Simulation summary

Within HSE06 on r²SCAN geometries, an O atom (bonded to 1 In, 1 Ga and 2 Zn; 3.26 Å from the defect) at an O vacancy (charge 0; the missing O was bonded to 2 Ga and 2 Zn; nearest metals Zn at 1.5 Å, Ga at 1.5 Å, Zn at 2.3 Å, Ga at 2.3 Å and Ga at 3.5 Å) in amorphous In-Ga-Zn-O (In:Ga:Zn = 1:3:2) (remark: such values missed their lab check; a learned potential made the glass) is found to have a quadrupole coupling C_Q of ¹⁷O of -2.68 MHz.

An O atom (neighbours In at 2.01 Å (which has 6 O), In at 2.10 Å (6 O), In at 2.11 Å (6 O)) in amorphous In-Ga-Zn-O (In:Ga:Zn = 10:1:1) (no defects, quench #7) was studied in HSE06 ΔSCF on r²SCAN geometries (remark: not checked against measurements; a learned potential made the glass), where its core-level O 1s binding-energy shift (relative to its element's mean in the defect-free film) equals -0.84 eV.